According to GGA-PBE, tetragonal RbKCl2 (space group P4/mmm) (uniaxially strained by -1.6% along [001]) has an average volume per atom of 29.7 Å3/atom.
According to PET-MAD-S 1.6 (machine-learned potential), orthorhombic barium titanate (biaxially strained by +1.2% in the (001) plane) has an energy relative to the unstrained structure of 3.700 meV per atom and a mean in-plane stress σ_∥ (positive = tensile) of 3.706 GPa.
According to vdW-DF-cx, monoclinic Sn2Ge3SiN8 (space group Cm) has a calculated energy band gap of 1.16 eV.
According to MACE-MPA-0 (machine-learned potential), Ti3PtSi4 (space group Pm) has a bulk modulus B_0 of 131 GPa.
Experiment gives NiSi2 (Fm-3m) a formation enthalpy of -20.7 kcal/mol (CaF2 type). At the GGA-PBE level, cubic nickel disilicide (space group Fm-3m) shows a formation energy per atom of -0.35 eV per atom.
According to GGA-PBE, monoclinic SiGe (space group Cm) has a calculated lowest direct bandgap of 0.888 eV.
According to PBE+U, hexagonal EuZnP (space group P63/mmc) has a cell parameter a of 4.182 Å and a lattice constant c of 17.41 Å.
According to MACE-MPA-0 (machine-learned potential), rhombohedral Co8GeSi7 (space group R3) has a c44 of 122.6 GPa, a ν (Hill average) of 0.281, a polycrystalline P-wave velocity of 7.655 km/s, an aggregate shear-wave velocity V_S of 4.221 km/s and a θ_D from the mean sound velocity of 631.1 K.
At the MACE-MPA-0+D3(BJ) (machine-learned potential) level, hexagonal Ga2TeS (space group P-6m2) shows a lowest q = 0 optical phonon frequency ν_opt (minus sign if imaginary) of 22.97 cm⁻¹.
At the r²SCAN level, monoclinic RuFeTe2Se2 (space group P2/m) (remark: doubtful) shows an average volume per atom of 19.9 Å3/atom.
According to GGA-PBEsol, a sheet of HfNbS4 has an electronic density of states near the Fermi level (within about 0.2 eV) of 0.365 states/eV per atom.
According to r²SCAN, orthorhombic ZrTaTi2Si4 (space group Pmmm) has an average volume per atom of 15.7 Å3/atom.
According to GGA-PBE, orthorhombic PbGeO4 (space group Cmmm) (remark: doubtful) has a Voigt–Reuss–Hill shear modulus of 50.61 GPa, an E_VRH of 136.8 GPa, a ν (Hill average) of 0.352, a polycrystalline P-wave velocity of 5.310 km/s, an aggregate shear-wave velocity V_S of 2.540 km/s and a θ_D from the mean sound velocity of 370.1 K.
According to DFT-LDA, tetragonal BaAl2ZrSe6 (space group I-42m) (remark: doubtful: it includes the strain energy of another functional's geometry) has a formation energy per atom of -0.99 eV per atom.
According to r²SCAN, cubic LiMn2Te4 (space group Fd-3m) (↑↓↑↓ spin stacking of (001) planes) has a magnetization M of 0.00 μB/atom.
At the GGA-PBE level, rhombohedral In3ScO6 (space group R3) shows an ε_s of 15.4.
At the GGA-PBEsol level, monoclinic Ir3PdGeSi3 (space group Pm) shows an electronic density of states near the Fermi level (within about 0.2 eV) of 0.229 states/eV per atom.
At the RPBE level, tetragonal HfZrGeSiO8 (space group I-4) shows an average volume per atom of 10.6 Å3/atom.
At the GGA-PBEsol level, orthorhombic HfZr2TaSi4 (space group Pmm2) shows a formation energy per atom of -0.51 eV per atom.
According to GGA-PBE, V3W6Co3C2 (space group Imm2) has a largest local magnetic moment (spin contribution) of 0.000 μB.
As measured, unstrained TiO2 (anatase, I41/amd) has a = 3.776, c = 9.486 Å and a density of 3.84 g/cm³ (specific gravity). According to GGA-PBEsol, anatase (titanium dioxide) (biaxially strained by +1% in the (110) plane) has a cell parameter a of 3.772 Å, a lattice constant c of 9.659 Å, a mass per unit volume of 3.861 g/cm^3, an avg. NN distance r_NN of 1.933 Å, a shortest O–neighbor distance in the first coordination shell of 1.933 Å and a longest O bond length in the first coordination shell of 1.992 Å.
According to GGA-PBEsol, tetragonal SiTa (space group I-4m2) has a mass per unit volume of 10.53 g/cm^3, an avg. NN distance r_NN of 2.520 Å, a cell parameter a of 4.839 Å, a lattice constant c of 2.816 Å and an average distance from the Ta site to its 6 nearest neighbors of 2.619 Å.
According to WC, orthorhombic titanium monosilicide (space group Cmmm) (biaxially strained by -1.2% in the (100) plane) has an electronic density of states near the Fermi level (within about 0.2 eV) of 0.559 states/eV per atom.
According to GGA-PBEsol, tetragonal InAl2 (space group I4/mmm) (at a pressure of 4 GPa) has an average volume per atom of 18.3 Å3/atom.